When ordered In0.25Ga0.75P (space group Pm, monoclinic) (at p = 6 GPa) is calculated with GFN1-xTB (tight binding), the frequency of the lowest Γ-point optical mode (negative values denote imaginary frequencies) is 38.83 cm-1.